Computed values

Compound; Functional; Remark; Result
single Fe atom adsorbed at the B step edge (triangular microfacet) of Pt(111); transition-state theory on RPBE with PBEsol's prefactor; the same calculation in r2SCAN+rVV10 missed its lab check on barriers; "single-path rate of terrace migration by hopping at 25 °C 5.7e+08 s⁻¹; single-path rate of terrace migration by hopping at 100 °C 3.3e+09 s⁻¹; single-path rate of terrace migration by hopping at 250 °C 2.4e+10 s⁻¹; single-path rate of terrace migration by hopping at 400 °C 7.2e+10 s⁻¹"
one Ni adatom at the A step of Hf(0001), the step with a square microfacet; transition-state theory on PBEsol; the same calculation in r2SCAN+rVV10 missed its lab check on barriers; "single-path rate of terrace migration by hopping at 25 °C 1.9e+07 s⁻¹; single-path rate of terrace migration by hopping at 100 °C 2.1e+08 s⁻¹; single-path rate of terrace migration by hopping at 250 °C 3.3e+09 s⁻¹; single-path rate of terrace migration by hopping at 400 °C 1.5e+10 s⁻¹"
Cr adatom at a close-packed Au(100) step; transition-state theory on PBEsol with r²SCAN+rVV10's prefactor; the same calculation in r2SCAN+rVV10 missed its lab check on barriers; "single-path rate of terrace migration by hopping at 25 °C 0.21 s⁻¹; single-path rate of terrace migration by hopping at 100 °C 98 s⁻¹; single-path rate of terrace migration by hopping at 250 °C 110000 s⁻¹; single-path rate of terrace migration by hopping at 400 °C 5.3e+06 s⁻¹"
a single In adatom at an A step (with a square microfacet) of Ni(111); transition-state theory on r²SCAN+rVV10 with RPBE's prefactor; "this method missed its lab check on barriers; only a scale, as the barrier is under 3 kT"; "single-path rate of terrace migration by hopping at 25 °C 5.4e+10 s⁻¹; single-path rate of terrace migration by hopping at 100 °C 9.2e+10 s⁻¹; single-path rate of terrace migration by hopping at 250 °C 1.7e+11 s⁻¹; single-path rate of terrace migration by hopping at 400 °C 2.3e+11 s⁻¹"
single W atom adsorbed at the B step edge (triangular microfacet) of Cu(111); transition-state theory on PBEsol with r²SCAN+rVV10's prefactor; "the same calculation in r2SCAN+rVV10 missed its lab check on barriers; the adatom is metastable, as it's lower once it enters or rearranges the surface; functionals disagree on its spin; only a scale, as the barrier is under 3 kT"; "single-path rate of terrace migration by hopping at 25 °C 1e+11 s⁻¹; single-path rate of terrace migration by hopping at 100 °C 1.6e+11 s⁻¹; single-path rate of terrace migration by hopping at 250 °C 2.7e+11 s⁻¹; single-path rate of terrace migration by hopping at 400 °C 3.6e+11 s⁻¹"
Fe adatom at a close-packed Ag(100) step; transition-state theory on PBEsol with r²SCAN+rVV10's prefactor; "the same calculation in r2SCAN+rVV10 missed its lab check on barriers; the adatom is metastable, as it's lower once it enters or rearranges the surface"; "single-path rate of terrace migration by hopping at 25 °C 0.95 s⁻¹; single-path rate of terrace migration by hopping at 100 °C 330 s⁻¹; single-path rate of terrace migration by hopping at 250 °C 250000 s⁻¹; single-path rate of terrace migration by hopping at 400 °C 1e+07 s⁻¹"
Nb adatom at a close-packed Ta(110) step; transition-state theory on r²SCAN+rVV10 with PBEsol's prefactor; "this method missed its lab check on barriers; the slab's magnetism may be an artefact"; "single-path rate of terrace migration by hopping at 25 °C 930000 s⁻¹; single-path rate of terrace migration by hopping at 100 °C 1.7e+07 s⁻¹; single-path rate of terrace migration by hopping at 250 °C 4.9e+08 s⁻¹; single-path rate of terrace migration by hopping at 400 °C 3.1e+09 s⁻¹"
single Nb atom adsorbed at the B step edge (triangular microfacet) of Zn(0001); transition-state theory on r²SCAN+rVV10; "this method missed its lab check on barriers; the prefactor is assumed, and may be tenfold off"; "single-path rate of terrace migration by hopping at 25 °C 3.7 s⁻¹; single-path rate of terrace migration by hopping at 100 °C 1300 s⁻¹; single-path rate of terrace migration by hopping at 250 °C 1.2e+06 s⁻¹; single-path rate of terrace migration by hopping at 400 °C 5.4e+07 s⁻¹"
one Zr adatom at the A step of Rh(111), the step with a square microfacet; transition-state theory on r²SCAN+rVV10 with PBEsol's prefactor; "this method missed its lab check on barriers; the slab's magnetism may be an artefact"; "single-path rate of terrace migration by hopping at 25 °C 4.1e+07 s⁻¹; single-path rate of terrace migration by hopping at 100 °C 3.7e+08 s⁻¹; single-path rate of terrace migration by hopping at 250 °C 4.5e+09 s⁻¹; single-path rate of terrace migration by hopping at 400 °C 1.8e+10 s⁻¹"
one Zn adatom at the A step of Co(0001), the step with a square microfacet; transition-state theory on r²SCAN+rVV10 with RPBE's prefactor; "this method missed its lab check on barriers; only a scale, as the barrier is under 3 kT"; "single-path rate of terrace migration by hopping at 25 °C 3.5e+11 s⁻¹; single-path rate of terrace migration by hopping at 100 °C 4.4e+11 s⁻¹; single-path rate of terrace migration by hopping at 250 °C 5.7e+11 s⁻¹; single-path rate of terrace migration by hopping at 400 °C 6.6e+11 s⁻¹"
single Ni atom adsorbed at the B step edge (triangular microfacet) of Mg(0001); transition-state theory on PBEsol with r²SCAN+rVV10's prefactor; "the same calculation in r2SCAN+rVV10 missed its lab check on barriers; the adatom is metastable, as it's lower once it enters or rearranges the surface"; "single-path rate of terrace migration by hopping at 25 °C 2e+10 s⁻¹; single-path rate of terrace migration by hopping at 100 °C 5.4e+10 s⁻¹"
single Al adatom at a B-type step on Al(111) with Ta in every other edge site; transition-state theory on r²SCAN+rVV10; "this method missed its lab check on barriers; the added element's arrangement is assumed; only a scale, as the barrier is under 3 kT"; "single-path rate of terrace migration by hopping at 25 °C 2.5e+12 s⁻¹; single-path rate of terrace migration by hopping at 100 °C 2.5e+12 s⁻¹; single-path rate of terrace migration by hopping at 250 °C 2.6e+12 s⁻¹; single-path rate of terrace migration by hopping at 400 °C 2.6e+12 s⁻¹"
one Sn adatom at the A step of Ir(111), the step with a square microfacet; transition-state theory on r²SCAN+rVV10; this method missed its lab check on barriers; "single-path rate of terrace migration by hopping at 25 °C 2.6e+09 s⁻¹; single-path rate of terrace migration by hopping at 100 °C 9.3e+09 s⁻¹; single-path rate of terrace migration by hopping at 250 °C 4e+10 s⁻¹"
a single Nb adatom at an A step (with a square microfacet) of Pd(111); transition-state theory on PBEsol; "the same calculation in r2SCAN+rVV10 missed its lab check on barriers; the adatom is metastable, as it's lower once it enters or rearranges the surface; the prefactor is assumed, and may be tenfold off; only a scale, as the barrier is under 3 kT"; "single-path rate of terrace migration by hopping at 25 °C 2.5e+11 s⁻¹; single-path rate of terrace migration by hopping at 100 °C 4.4e+11 s⁻¹; single-path rate of terrace migration by hopping at 250 °C 8.3e+11 s⁻¹; single-path rate of terrace migration by hopping at 400 °C 1.2e+12 s⁻¹"
one Pt adatom at the A step of Zr(0001), the step with a square microfacet; transition-state theory on RPBE with PBEsol's prefactor; "the same calculation in r2SCAN+rVV10 missed its lab check on barriers; the program warned about an electronic state; the slab's magnetism may be an artefact"; "single-path rate of terrace migration by hopping at 25 °C 7.4e+06 s⁻¹; single-path rate of terrace migration by hopping at 100 °C 9.3e+07 s⁻¹; single-path rate of terrace migration by hopping at 250 °C 1.7e+09 s⁻¹; single-path rate of terrace migration by hopping at 400 °C 8.3e+09 s⁻¹"
single Bi atom adsorbed at the B step edge (triangular microfacet) of Ru(0001); transition-state theory on PBEsol; the same calculation in r2SCAN+rVV10 missed its lab check on barriers; "single-path rate of terrace migration by hopping at 25 °C 1.3e+09 s⁻¹; single-path rate of terrace migration by hopping at 100 °C 5.2e+09 s⁻¹; single-path rate of terrace migration by hopping at 250 °C 2.5e+10 s⁻¹"